DFT results

DFT-PBEsol predicts that CdMg3S2Te2 (Pm) (+0.75% biaxial strain in the (001) plane) has a lowest Γ-point phonon frequency excluding acoustic modes (imaginary reported as negative) of 38.39 cm-1.
TASK predicts that TeAsI (No. 156) has a hole effective mass mh* harmonically averaged over directions of 0.562 m0.
PET-OMat-S (machine-learned potential) gives In4N3Sb (No. 156) a lowest Γ-point phonon frequency excluding acoustic modes (imaginary reported as negative) of 22.79 cm-1.
DFT-PBEsol gives VSn (No. 191) a ρλ along the c-axis of 32.02 10⁻¹⁶ Ω m².
DFT (LDA) gives Ga2NAs (R3m) a density of states N(E) averaged over approximately EF ± 0.2 eV of 0.142 states/eV per atom.
DFT-r2SCAN predicts that In4Al3As2P5 (No. 160) (remark: doubtful) has an electron band mass of 0.12 m0.
GW (G0W0 from PBEsol) gives InGa2AlAs4 (I-4) a calculated electronic band gap of 1.33 eV.
SG4 gives TaGaB (P21/m) a density of states N(E) averaged over approximately EF ± 0.4 eV of 0.355 states/eV per atom.
SOGGA gives BaRh3Ga2 (No. 191) a density of states N(E) averaged over approximately EF ± 0.2 eV of 0.450 states/eV per atom.
revTPSS predicts that CsCl-type ScPt has a calculated electronic band gap of 0.00 eV. When ScPt (Pm-3m) is measured, the band gap is 0 eV (CsCl type, a metal, no gap).
DFT-r2SCAN gives Na2Li2Zn2SeS3 (Cm) a bulk modulus of 42 GPa.
DFT-HSE06 predicts that HfTiOS (P-3m1) (remark: doubtful: it includes the strain energy of another functional's geometry) has a formation energy per atom of -1.76 eV atom⁻¹.
r²SCAN+rVV10 predicts that K2HgSnSe4 (No. 121) ((001) in-plane biaxial strain of +1.5%) has a calculated direct gap Eg,dir of 2.003 eV.
DFT (LDA) predicts that Cs3Tl2InO6 (No. 12) (remark: doubtful: it includes the strain energy of another functional's geometry) has a formation energy referenced to the R-3m phases of CsTlO2 and CsInO2 of 0.504 meV per atom.
r²SCAN+SOC gives ZrCuIn (No. 186) (lattice fixed to that of ZrAuIn) a density of states N(E) averaged over approximately EF ± 0.2 eV of 0.281 states/eV per atom.
DFT (LDA) gives ZrW2O8 (No. 164) (remark: doubtful: it includes the strain energy of another functional's geometry) a formation energy per atom of -2.78 eV atom⁻¹.